Simulation summary

DD-PBE0 on HSE06 geometries run on beta-silicon carbide, copper substitutional on silicon, 3C polytype, charge +1, spin 1, about C3v symmetry, nucleus: Cu with 4 C at 2.00 to 2.03 Å, part of the defect and with the most spin (remark: transition-metal guests' couplings missed their lab check; the orbital term is left out, and may be large) finished: axial hyperfine parameter b of copper-63 (A∥ = a_iso + 2b) = -53.0 MHz